Computed values

1. Cs2TcBr6 [Fm-3m, No. 225]: r²SCAN+rVV10 formation energy -1.37 eV per atom